DFT results

Compound & Space group & System & Theory & Remark & Result \\
\hline
La2AgC & R-3m & - & DFT-PBEsol & - & lowest ω$_{opt}$(Γ) (< 0 if imaginary) 59.86 1/cm \\
Fe1 Ir2 Zr1 & P4/mmm, tetragonal & - & vdW-DF-cx & - & DOS near E$_{F}$ (about ±0.4 eV) 1.031 states/eV per atom; spin polarization ratio near the Fermi energy -31.10 %; largest local spin magnetic moment μ$_{spin}$ 1.860 μ_B \\
Pt5 W1 & P4/mmm, tetragonal & - & DFT-PBEsol & - & DOS near E$_{F}$ (about ±0.4 eV) 1.108 states/eV per atom; Γ-point frequency of the computational cell's topmost phonon branch 193.3 1/cm \\
Cd1 Sc1 Zn1 Zr1 & I4/mmm, tetragonal & same cell size and shape as YZrZnCd & hybrid DFT (HSE06) & - & DOS near E$_{F}$ (about ±0.2 eV) 0.690 states/eV per atom \\
ordered TiGe$_{0.5}$Si$_{1.5}$ & P4/mmm, tetragonal & - & DFT-PBEsol & - & DOS near E$_{F}$ (about ±0.4 eV) 0.782 states/eV per atom \\
Br1 F5 & Cmc2$_{1}$, orthorhombic & under 3 GPa pressure & rev-vdW-DF2 & - & theoretical lowest direct band-gap energy E$_{dir}$ 3.667 eV \\
Cd1 Si1 Sr1 & P6$_{3}$/mmc, hexagonal & same cell size and shape as SrAgSi & DFT (r2SCAN) & without LO-TO splitting & top zone-centre optical mode 323 1/cm \\
Cd1 Ge1 O4 Pb1 & Pmc2$_{1}$, orthorhombic & ε$_{biax}$ = +1.6% in the (100) plane, all other strains zero & hybrid DFT (HSE06) & - & E$_{strain}$ 3.854 meV per atom; direction-averaged in-plane stress σ$_{ip}$ (positive for tension) 2.661 GPa \\
Ga4 In1 Mg1 S8 & F$\bar{4}$3m, cubic & uniaxial [111] strain of -3% & DFT-PBEsol & - & DOS near E$_{F}$ (about ±0.4 eV) 0.177 states/eV per atom; E$_{strain}$ 4.766 meV per atom; uniaxial stress (tension positive) -2.497 GPa \\
Sc2 Se7 Si2 & C2/m, monoclinic & - & DFT-PBEsol & - & volume per atom 25.3 Å3/atom \\
Sn3Ge8Si & P3m1 & - & DFT (LDA) & - & volume per atom 25.1 Å3/atom \\
Al1 As3 B3 P1 & Pm, monoclinic & - & DFT-PBEsol & - & DOS near E$_{F}$ (about ±0.2 eV) 0.059 states/eV per atom; G$_{H}$ 81.19 GPa; VRH Young's modulus 197.7 GPa; Poisson's ratio (Voigt–Reuss–Hill average) 0.217; empirically estimated Vickers hardness 12.26 GPa; longitudinal wave speed c$_{L}$ in a polycrystal 7.216 km/s \\
Fe3Zn & P-6m2 & - & r2SCAN+rVV10 & - & DOS near E$_{F}$ (about ±0.2 eV) 0.737 states/eV per atom; average band velocity magnitude at E$_{F}$ 2.904 10⁵ m/s \\
Ag1 In1 Ni2 & P4/mmm, tetragonal & - & hybrid DFT (HSE06) & doubtful & average band velocity magnitude at E$_{F}$ 5.730 10⁵ m/s \\
Pd3 Pt1 Si4 Zn2 & C2, monoclinic & - & PET-OMat-S (machine-learned potential) & - & G$_{H}$ 43.55 GPa; VRH Young's modulus 116.7 GPa; Γ-point frequency of the computational cell's topmost phonon branch 399.7 1/cm; E$_{mix}$ (ref. ZnPt$_{2}$Si$_{2}$ and ZnPd$_{2}$Si$_{2}$, both C2/m) -5.083 meV per atom; Poisson's ratio (Voigt–Reuss–Hill average) 0.340; longitudinal wave speed c$_{L}$ in a polycrystal 4.836 km/s \\
Bi1 Ca4 N1 Te1 & Cmcm, orthorhombic & - & hybrid DFT (HSE06) & - & theoretical lowest direct band-gap energy E$_{dir}$ 1.725 eV \\